Computed values

KIO3 (R3, #146), Cl_O (site 2 of 4), substitution level 1/24
functional: LDA
remark: doubtful: the k-mesh, or the interpolation on it, may be too coarse
calculated widest DOS gap near the Fermi level E_F: 1.576 eV
experiment: undoped KIO3 (P1): optical gap = 4.02 eV (single crystal, 298 K, optical absorption edge)

In2Ga4PAs5 (P3m1, #156)
functional: DSH
calculated widest DOS gap near the Fermi level E_F: 0.999 eV
calculated energy gap between occupied and unoccupied states: 0.999 eV

CsGeO6I (P312, #149)
functional: HSE
calculated widest DOS gap near the Fermi level E_F: 4.539 eV
calculated energy gap between occupied and unoccupied states: 4.539 eV

ordered Sc0.4Ga0.4Al0.2N (C2/m, #12)
functional: HLE16
calculated widest DOS gap near the Fermi level E_F: 1.727 eV
calculated energy gap between occupied and unoccupied states: 1.727 eV